Calculated properties

CH3CHNHCH3* → CH3CNHCH3* + H* on Ir(111) by harmonic transition-state theory on optB88-vdW//rev-vdW-DF2 (remark: the same calculation in rev-vdW-DF2 missed its lab check on barriers) -> log10 of the forward rate constant in s⁻¹ at 200 °C 8.2, log10 of the forward rate constant in s⁻¹ at 300 °C 9.0, log10 of the forward rate constant in s⁻¹ at 400 °C 9.6, log10(k_rev/s⁻¹) at 300 °C, per site at unit coverages 6.4
amorphous multicomponent oxide with In, Ga and Zn cations in a mole ratio of 3:1:2, Zn atom (bonded to 4 O; 3.40 Å from the defect) at an O vacancy (charge 0; the missing O was bonded to 1 In and 3 Zn; nearest metals In at 1.7 Å, Zn at 2.0 Å, Zn at 2.3 Å, Zn at 2.5 Å and Zn at 3.4 Å) by r²SCAN (remark: such values missed their lab check; a learned potential made the glass; it may ionize in a larger cell) -> C_Q (e²qQ/h) of ⁶⁷Zn 26.2 MHz, asymmetry parameter of the nuclear quadrupole interaction 0.24